When the elementary step HCOOH* → COOH* + H* on CH2CHCH2-covered Ru(0001) with 2.9 preadsorbed CH2CHCH2 per nm² (surface cell area 1.02 nm²) is calculated with r²SCAN+rVV10//rev-vdW-DF2 (remark: the same calculation in rev-vdW-DF2 missed its lab check on clean surfaces' barriers), the forward activation barrier from the adsorbed reactant is 0.09 eV, the activation energy of the reverse reaction from the separately adsorbed products is 1.09 eV and the ΔΔE_TS (covered − clean, each vs. gas phase) is 0.08 eV.
We ran optB88-vdW//rev-vdW-DF2 on the reaction Rh(hfac)(CO)2* → Rh(CF3C(O)CC(CF3)O)(CO)2* + H* on Rh(111) precovered with 15.9 Zn per nm² (1.57 nm² cell, hfac: hexafluoroacetylacetonate) (remark: the same calculation in rev-vdW-DF2 missed its lab check on clean surfaces' barriers; the barrier may be too high, as the path starts above the reactants' lowest state) and found that its forward activation barrier from the adsorbed reactant is 2.71 eV, its E_a,app (from the gas-phase reactant) is 1.52 eV and its ΔΔE_TS (covered − clean, each vs. gas phase) is 3.44 eV.
We ran rev-vdW-DF2 on the reaction Ir(C2H4)2(acac)* → Ir(C2H4)2* + acac* on Ir(111) precovered with 7.4 Si per nm² (1.61 nm² cell, acac: acetylacetonate) (remark: this method missed its lab check on clean surfaces' barriers) and found that its forward activation barrier from the adsorbed reactant is 0.29 eV and its E_a,app (from the gas-phase reactant) is -2.85 eV.